DFT results

r2SCAN with semicore states gives a Zn atom (bonded to 4 O at 1.88 to 2.13 Å) in amorphous In-Ga-Zn-O (In:Ga:Zn = 1:3:6) (sample 6, generated by quenching, no defect introduced) (remark: such values missed their lab check; a learned potential made the glass) a quadrupole coupling C_Q of ⁶⁷Zn of 31.8 MHz. r2SCAN+rVV10 gives the removal of one surface atom as SiHF2(g) on H-passivated 4H-SiC(0001), one H on each outermost Si, after 4.1 HF per nm² have been taken up (simulation cell with a 0.98 nm² cross-section parallel to the surface) (remark: not checked against measurements; a rebuilt layer, which a real surface needn't reach; an upper bound; on the hexagonally stacked one of this polytype's two terraces) a removal energy (at the easiest site found, with any ligands taken from the surface) of 4.08 eV. r2SCAN on HSE06 geometries gives Ga replacing Si complexed with Cu at an interstitial site in alpha-quartz SiO2 (P3_221, trigonal) (charge +1, spin 1/2, about C1 symmetry, nucleus: O with 1 Si at 1.64 Å, 1 Cu at 1.85 Å and 1 Ga at 1.91 Å, 1.85 Å from the atom with the most spin) (remark: in a test radical the isotropic part was over 25% off the all-electron value) an isotropic ¹⁷O hyperfine coupling a of -34.8 MHz and an axial ¹⁷O hyperfine coupling b (A∥ = a + 2b) of -17.2 MHz. DFT-r2SCAN gives an In atom (with a share of the trapped electrons; neighbours O at 2.09, 2.25 and 2.32 Å; H at 2.21 Å; nearest metal In at 2.88 Å; 1.92 Å from the defect) at an O vacancy with one H 2.5 Å away (charge -1; as H on metal; the missing O was bonded to 3 In; the metals nearest to the vacant site are In at 1.9 Å, In at 2.2 Å, In at 2.4 Å, In at 2.5 Å and Ga at 3.6 Å) in amorphous In-Ga-Zn-O (In:Ga:Zn = 5:1:6) (remark: not checked against measurements; a learned potential made the glass; it may ionize in a larger cell; metals trap two of the electrons, and in HSE06 such forms are almost never as stable as charge +1; includes a lasting rearrangement of the glass; without the cell's charged background, about 0.2 eV higher per unit of positive charge; with the core hole its sign may differ) an initial-state In 1s binding-energy shift (relative to its element's mean in the defect-free film) of 0.59 eV and an initial-state In 1s binding-energy shift (relative to the same atom without the defect) of 0.68 eV. r2SCAN on HSE06 geometries gives Hf replacing La complexed with Y replacing La in hexagonal La2O3 (charge 0, spin 1/2, about C1 symmetry, nucleus: La with 7 O at 2.34 to 2.67 Å, 6.59 Å from the atom with the most spin) (remark: the isotropic part lacks core polarization) an isotropic ¹³⁹La hyperfine coupling a of 18.0 MHz and an axial ¹³⁹La hyperfine coupling b (A∥ = a + 2b) of -0.44 MHz. HISS + transition-state theory with r2SCAN prefactors gives oxygen interstitial (O_i) in amorphous In-Ga oxide with In:Ga = 1:2 (averaged over sites) (remark: a learned potential made the glass; not checked against measurements; it may sooner change its charge at some sites; a lower hop is often missed) a log10 of the lowest-barrier hop's rate per second (charge -2, the spare oxide ion moves on, at 100 °C) of -2.3, a log10 of the lowest-barrier hop's rate per second (charge -2, the spare oxide ion moves on, at 250 °C) of 2.2 and a log10 of the lowest-barrier hop's rate per second (charge -2, the spare oxide ion moves on, at 400 °C) of 4.7. r2SCAN ΔSCF predicts that an N atom (bonded to 5 Ti at 2.00 to 2.33 Å; 2.9 Å from the defect's centre; in the electrode's outer plane) at interstitial Cl (2.3 Å into the monoclinic ZrO2(010) from the electrode's outer plane) in a stack of m-phase ZrO2(010) film between TiN(001) contacts with 5.5 added oxygen atoms per square nanometer (remark: atoms' shifts narrowly missed their lab check; one small model of the interface) has a core-level N 1s binding-energy shift (relative to the same atom without the defect) of -0.23 eV. LAK on r2SCAN+rVV10 geometries predicts that 2H-MoSe2 (P63/mmc) with F on 6.25% of the Se sites (2.0×10²¹ cm⁻³) (bulk layered crystal, periodic array of neutral dopants, at the undoped r2SCAN+rVV10 lattice, site symmetry m, no spin-orbit coupling) (remark: not checked against measurements; another form is close in energy, and other methods may prefer it) has an energy of the conduction valley at 0.25 of the way from K to H relative to the band edge (undoped host) of 0.172 eV, a change on doping in the energy of the conduction valley at 0.25 of the way from K to H relative to the band edge of -0.029 eV, a depth of the valence valley at K below the valence band edge (undoped host) of 0.313 eV and a change on doping in the depth of the valence valley at K below the valence band edge of -0.002 eV. ωB97M-V//ωB97X-D3(BJ) gives the complex of WO(SiCl3)F3 with SiCl3F resulting from gas-phase silyl group transfer between WOF4 and Si2Cl6 (S = 0) (remark: not checked against measurements) an enthalpy at 298 K relative to the separated reactants of -41.4 kJ/mol. DFT-r2SCAN gives Ni2Si (Pnma, orthorhombic) (isostructural with Co2Si, axes chosen so that b < a < c, pulled parallel to [100], only the axial stress nonzero) a distance between the Ni-Si neighbours that the load stretches most (at 6.2% tensile strain) of 3.011 Å, a distance between the Ni-Si neighbours that the load stretches most (at 6.6% tensile strain) of 3.030 Å, a distance between the Ni-Si neighbours that the load stretches most (at 6.9% tensile strain) of 3.046 Å, a distance between the Ni-Si neighbours that the load stretches most (at 7.2% tensile strain) of 3.065 Å, a distance between the Ni-Si neighbours that the load stretches most (at 7.5% tensile strain) of 3.084 Å and a distance between the Ni-Si neighbours that the load stretches most (at 10% tensile strain) of 3.223 Å. RPBE//r2SCAN+rVV10 gives the reaction I* + H* → HI(g) (recombinative desorption) at the two atoms of one dimer (Ge-I and Sn-H) on Ge(001)-(2×1) with no spectator adsorbates around the reaction site (cell cross-section 2.56 nm² parallel to the surface) (remark: r2SCAN+rVV10 missed its lab check on barriers) an activation barrier of 1.15 eV, a reverse barrier (from the adsorbed products) of 0.03 eV and an overall barrier (largest rise from any state to a later one, desorption included) of 1.15 eV. B3LYP-D4/C-PCM gives the second intermediate in the aqueous oxidation of the Ge-Si bond of Ge(OH)3-SiH3 (a cluster model of SiGe) by peracetic acid with HF (3 further explicit waters, etchant at 1 mol/L, its parts already together, multistep oxidation; at this point: with the bond whole) a Ge-Si distance (bond to the leaving group) of 2.441 Å.